DFT results

At the r2SCAN+rVV10 level, PbCl2-type barium chlorobromide shows a magnitude of the Br quadrupole coupling constant of 32.2 MHz, a Br NQR frequency ν_NQR (highest line) of 16.5 MHz, a Vzz at the Cl nucleus of -1.11 ×10²¹ V/m², a Cl-site field-gradient asymmetry parameter of 0.53, a magnitude of the Cl quadrupole coupling constant of 2.18 MHz and a Cl NQR frequency ν_NQR (highest line) of 1.14 MHz.

According to DFT-r2SCAN, EuCu4Ga [Cmmm] has a magnitude of the Ga quadrupole coupling constant of 6.94 MHz and a Ga NQR frequency ν_NQR (highest line) of 3.80 MHz.

According to r2SCAN+rVV10, C10H19NO [P21] has a magnitude of the N quadrupole coupling constant of 3.40 MHz and a N NQR frequency ν_NQR (highest line) of 2.83 MHz.

According to DFT-r2SCAN, Ba2PdPtCu6 [R-3m] has a magnitude of the Cu quadrupole coupling constant of 39.0 MHz and a Cu NQR frequency ν_NQR (highest line) of 21.1 MHz.